Calculated properties

With r2SCAN + spin-orbit coupling + a Boltzmann size-effect model, we obtain for NaCl-type yttrium monosulfide (monocrystalline, zero surface specularity, mean over crystallographic orientations) (remark: not checked against measurements; its bulk resistivity comes from a calculation that missed its lab check) a square-wire resistivity at 295 K (5 nm wide) of 43.1 μΩ cm, a square-wire resistivity at 295 K (10 nm wide) of 32.8 μΩ cm, a square-wire resistivity at 295 K (20 nm wide) of 28.0 μΩ cm and a square-wire resistivity at 295 K (50 nm wide) of 25.3 μΩ cm.
Calculations on ZrSi2 in Cmcm ((101) top surface, current in that plane and perpendicular to [10-1], single crystal with fully diffuse surfaces) with r2SCAN + a Boltzmann size-effect model (remark: not checked against measurements; its bulk resistivity comes from a calculation that missed its lab check) yield a square-wire resistivity at 295 K (5 nm wide) of 122 μΩ cm, a square-wire resistivity at 295 K (10 nm wide) of 77.9 μΩ cm and a square-wire resistivity at 295 K (20 nm wide) of 55.3 μΩ cm.
With r2SCAN + a Boltzmann size-effect model, we obtain for D022 VNi3 (monocrystalline with (100) top facet, current flow in the plane of that facet and normal to [010], zero surface specularity) (remark: not checked against measurements; its bulk resistivity comes from a calculation that missed its lab check) a square-wire resistivity at 295 K (5 nm wide) of 34.3 μΩ cm, a square-wire resistivity at 295 K (10 nm wide) of 23.2 μΩ cm and a square-wire resistivity at 295 K (20 nm wide) of 17.6 μΩ cm.
With r2SCAN + a Boltzmann size-effect model, we obtain for D022 niobium trialuminide in No. 139 ((100) surface orientation, in-plane transport direction orthogonal to [010], no grain boundaries, purely diffuse surface scattering, D0_22-ordered tetragonal phase) (remark: not checked against measurements; its bulk resistivity comes from a calculation that missed its lab check) a square-wire resistivity at 295 K (5 nm wide) of 115 μΩ cm, a square-wire resistivity at 295 K (10 nm wide) of 73.4 μΩ cm and a square-wire resistivity at 295 K (20 nm wide) of 49.8 μΩ cm.
With r2SCAN + a Boltzmann size-effect model, we obtain for LiIrIn2 in No. 225 (monocrystalline with (111) top facet, current flow in the plane of that facet and normal to [10-1], zero surface specularity) (remark: not checked against measurements; its bulk resistivity comes from a calculation that missed its lab check) a square-wire resistivity at 295 K (5 nm wide) of 27.8 μΩ cm, a square-wire resistivity at 295 K (10 nm wide) of 18.2 μΩ cm and a square-wire resistivity at 295 K (20 nm wide) of 13.4 μΩ cm.
Calculations on ZrAu3 in No. 59 (averaged over crystallographic orientations, no grain boundaries, Fuchs-Sondheimer p = 0, b > a) with r2SCAN + spin-orbit coupling + a Boltzmann size-effect model (remark: not checked against measurements; its bulk resistivity comes from a calculation that missed its lab check) yield a square-wire resistivity at 295 K (5 nm wide) of 71.9 μΩ cm, a square-wire resistivity at 295 K (10 nm wide) of 54.4 μΩ cm, a square-wire resistivity at 295 K (20 nm wide) of 46.0 μΩ cm and a square-wire resistivity at 295 K (50 nm wide) of 41.2 μΩ cm.
Calculations on Ta2Be in No. 140 (monocrystalline with (111) top facet, current flow in the plane of that facet and normal to [10-1], zero surface specularity) with r2SCAN + a Boltzmann size-effect model (remark: not checked against measurements; its bulk resistivity comes from a calculation that missed its lab check) yield a square-wire resistivity at 295 K (5 nm wide) of 60.5 μΩ cm, a square-wire resistivity at 295 K (10 nm wide) of 46.5 μΩ cm and a square-wire resistivity at 295 K (20 nm wide) of 39.8 μΩ cm.
With PBEsol + a Boltzmann size-effect model, we obtain for C54 titanium disilicide (orientation average, monocrystalline, completely diffuse surface scattering, lattice constants a < b < c) (remark: not checked against measurements; its bulk resistivity comes from a calculation that missed its lab check) a square-wire resistivity at 295 K (5 nm wide) of 35.4 μΩ cm, a square-wire resistivity at 295 K (10 nm wide) of 22.9 μΩ cm, a square-wire resistivity at 295 K (20 nm wide) of 16.6 μΩ cm and a square-wire resistivity at 295 K (50 nm wide) of 12.9 μΩ cm.
With r2SCAN + spin-orbit coupling + a Boltzmann size-effect model, we obtain for CaRh2Ge2 in No. 139 (monocrystalline, zero surface specularity, mean over crystallographic orientations) (remark: not checked against measurements; its bulk resistivity comes from a calculation that missed its lab check) a square-wire resistivity at 295 K (5 nm wide) of 52.1 μΩ cm, a square-wire resistivity at 295 K (10 nm wide) of 33.1 μΩ cm, a square-wire resistivity at 295 K (20 nm wide) of 23.4 μΩ cm and a square-wire resistivity at 295 K (50 nm wide) of 17.6 μΩ cm.
With PBEsol + a Boltzmann size-effect model, we obtain for NbRh in No. 51 (monocrystalline with (011) top facet, current flow in the plane of that facet and normal to [01-1], zero surface specularity) (remark: not checked against measurements; its bulk resistivity comes from a calculation that missed its lab check; the lattice has imaginary phonons at 295 K in one or more functionals) a square-wire resistivity at 295 K (5 nm wide) of 72.1 μΩ cm, a square-wire resistivity at 295 K (10 nm wide) of 60.4 μΩ cm and a square-wire resistivity at 295 K (20 nm wide) of 54.6 μΩ cm.
With r2SCAN + a Boltzmann size-effect model, we obtain for rock-salt SnP in Fm-3m ((001) top surface, current in that plane and perpendicular to [110], single crystal with fully diffuse surfaces) (remark: not checked against measurements; its bulk resistivity comes from a calculation that missed its lab check) a square-wire resistivity at 295 K (5 nm wide) of 28.6 μΩ cm, a square-wire resistivity at 295 K (10 nm wide) of 18.6 μΩ cm and a square-wire resistivity at 295 K (20 nm wide) of 13.6 μΩ cm.
With r2SCAN + a Boltzmann size-effect model, we obtain for Mo2CoB2 in No. 71 (J ∥ [100] on (010), single crystal, Fuchs-Sondheimer-type diffuse surfaces with p = 0) (remark: not checked against measurements; its bulk resistivity comes from a calculation that missed its lab check) a square-wire resistivity at 295 K (5 nm wide) of 40.1 μΩ cm, a square-wire resistivity at 295 K (10 nm wide) of 30.0 μΩ cm and a square-wire resistivity at 295 K (20 nm wide) of 25.0 μΩ cm.
Calculations on α-Ti in P63/mmc (averaged over orientations, single crystal with fully diffuse surfaces) with PBEsol + a Boltzmann size-effect model (remark: not checked against measurements; the lattice has imaginary phonons at 295 K in one or more functionals) yield a square-wire resistivity at 295 K (5 nm wide) of 70.6 μΩ cm, a square-wire resistivity at 295 K (10 nm wide) of 59.0 μΩ cm, a square-wire resistivity at 295 K (20 nm wide) of 53.4 μΩ cm and a square-wire resistivity at 295 K (50 nm wide) of 50.3 μΩ cm.
Calculations on cubic Laves phase HfMo2 (monocrystalline with (111) top facet, current flow in the plane of that facet and normal to [10-1], zero surface specularity) with r2SCAN + a Boltzmann size-effect model (remark: not checked against measurements; its bulk resistivity comes from a calculation that missed its lab check) yield a square-wire resistivity at 295 K (5 nm wide) of 36.1 μΩ cm, a square-wire resistivity at 295 K (10 nm wide) of 23.8 μΩ cm and a square-wire resistivity at 295 K (20 nm wide) of 17.6 μΩ cm.
Calculations on NbS in P-6m2 ((0001) top surface, current along [11-20], single crystal with fully diffuse surfaces) with r2SCAN + a Boltzmann size-effect model (remark: not checked against measurements; its bulk resistivity comes from a calculation that missed its lab check) yield a square-wire resistivity at 295 K (5 nm wide) of 43.3 μΩ cm, a square-wire resistivity at 295 K (10 nm wide) of 32.8 μΩ cm and a square-wire resistivity at 295 K (20 nm wide) of 27.7 μΩ cm.
With r2SCAN + a Boltzmann size-effect model, we obtain for epsilon-Au3In ((101) top surface, current along [010], single crystal, fully diffuse surfaces, setting with a < b) (remark: not checked against measurements; its bulk resistivity comes from a calculation that missed its lab check) a square-wire resistivity at 295 K (5 nm wide) of 29.9 μΩ cm, a square-wire resistivity at 295 K (10 nm wide) of 21.1 μΩ cm and a square-wire resistivity at 295 K (20 nm wide) of 16.5 μΩ cm.